YNbGe (P4/nmm)
functional: vdW-DF3-opt2
formation energy: -0.69 eV per atom

Ba2CoGa (R3m)
functional: PET-OMat-S (machine-learned potential)
formation energy: -0.08 eV per atom